Task: estimate the PBEsol ΔSCF on r2SCAN+rVV10 geometries result for a surface Ti atom (bonded to 5 N, and to F of the adsorbate; 0.1 Å below the adsorbate-free surface's top heavy atom; one of 2 alike) beside intact adsorbed BF3 on pristine TiN(100) (adsorbate coverage of 0.86 per nm²) (remark: its lab check passed, but had no case like this; its calibration, in a metal, may not carry over).
Answer: Ti 2p3/2 core-level binding energy relative to EF (calibrated against one experimental peak) 454.87 eV